Computed values

MnRhGa2 (P4/mmm) by r²SCAN => average partial charge on manganese by Bader partitioning 0.27 e, average partial charge on rhodium by Bader partitioning -0.70 e, average partial charge on gallium by Bader partitioning 0.22 e
SrAu6Zn intermetallic (P4/mmm) by r²SCAN (remark: elastically unstable) => ρ_calc 13.3 g/cm3